| Compound | Case | Theory | Remark | Combined contribution of all nitrogen atoms to the net spin magnetisation [electrons] | Combined contribution of all antimony atoms to the net spin magnetisation [electrons] | Combined contribution of all silicon atoms to the net spin magnetisation [electrons] |
|---|---|---|---|---|---|---|
| β-Si₃N₄ | substitutional Sb on the Si site (Sb_Si), net charge 0, electron spin 1/2, roughly Cs local symmetry | HSE | this charge is never the stable one | 0.61 | 0.32 | 0.07 |